First-principles data

[r2SCAN] BaZrAs2 (P63/mmc), +0.5% biaxial strain in the (10-10) plane: electronic density of states near the Fermi level (within about 0.2 eV) = 0.154 states/eV per atom, strain-induced change in total energy = 0.500 meV per atom, average of the two in-plane principal stresses (tension taken as positive) = 0.647 GPa
[WC] ZrTaNbSb (I4/mmm): electronic density of states near the Fermi level (within about 0.2 eV) = 0.702 states/eV per atom
[HSE06+BSE] MoO18Pb6W3 (R3), cell parameters taken from Ba6MoW3O18: exciton binding energy (lowest direct state) = 0.830 eV, first bright exciton energy EX = 3.155 eV, refractive index at 589 nm including excitonic effects = 2.505
[G0W0+BSE] O12Sc6Te (R-3), at 4 GPa: exciton binding energy (lowest direct state) = 0.716 eV, reflectance R at λ = 589 nm = 12.74 %, optical constant n at 589 nm = 2.110
[MACE-MPA-0 (machine-learned potential)] Cl6FeInMg (P312): elastic stiffness constant C44 = 9.85 GPa, VRH Poisson's ratio = 0.042, longitudinal acoustic velocity (polycrystalline average) = 2.737 km/s, polycrystalline shear wave velocity = 1.893 km/s, Debye temperature from elastic constants = 207.0 K
[r2SCAN] Hg3Cd2Se5 (R-3m) (remark: doubtful: the average over energy may be far from the value at the Fermi level itself, and can even change the other way): electronic density of states near the Fermi level (within about 0.2 eV) = 0.402 states/eV per atom
[r2SCAN] KNbO3 (Pm-3m), +1% uniaxial strain along [001], other dimensions held (remark: doubtful: two programs disagree under PBEsol): optical constant k at λ = 193 nm = 0.452
[HSE12s] Nb2GaC (niobium gallium carbide) (R-3m): cell volume per atom = 14.4 Å3/atom
[PET-OMAD-S (machine-learned potential)] CNb2Si (P63/mmc), (0001) in-plane biaxial strain of -1%: strain-induced change in total energy = 1.938 meV per atom, average of the two in-plane principal stresses (tension taken as positive) = -2.194 GPa
[rev-vdW-DF2] ScSe3 (Cmcm), uniaxial strain ∥ [010]: +2.4%: electronic density of states near the Fermi level (within about 0.2 eV) = 0.198 states/eV per atom, strain-induced change in total energy = 1.826 meV per atom, σ_uniaxial (tensile > 0) = 1.273 GPa
[optB88-vdW] CsIn2KO2 (Cm): ΔEf = -1.36 eV/atom
[SevenNet-l3i5 (machine-learned potential)] Ag3La4Ru (Pmm2): cell volume per atom = 27.8 Å3/atom